Calculated properties

Q: What does DFT (PBEsol) give for IrAgCuAl5 (P3m1)?
A: The density of states within about 0.2 eV of the Fermi energy is 0.336 states/eV per atom.

Q: What does MS-PBEl give for ZnSnSSe (P63mc) (-1% biaxial strain in the (0001) plane)?
A: The effective mass of electrons is 0.46 m_e.

Q: What does TPSS give for V2RhPt (Cmmm)?
A: The density of states within about 0.2 eV of the Fermi energy is 0.901 states/eV per atom and the ⟨v_F⟩ is 4.066 10⁵ m/s.

Q: What does MACE-MPA-0 (machine-learned potential) give for Pd4AuNiSn4 (Pm)?
A: The minimum optical phonon frequency ω_min at the Γ point (imaginary modes negative) is 36.35 cm-1.